DFT results

Q: What does DFT-PBE give for Ni3Pt [P63/mmc]?
A: The maximum atomic magnetic moment μ_max is 0.74 μB, the magnetization is 0.59 T, the modulus of the electron spin polarization P(EF) is 83 % and the energetic preference for ferromagnetism over the lowest-lying alternative ordering is 31 meV per magnetic atom.
Measurements on Ni0.75Pt0.25 (alloy) find a saturation moment per atom of 0.44 μB.